Task: estimate the HSE06@PBE result for PtS (P42/mmc) (+1.8% shear strain between [110] and [001]).
Answer: calculated direct gap E$_g$,dir 1.603 eV
Experimentally, unstrained PtS (P42/mmc) has an optical gap of 0.8 eV (298 K).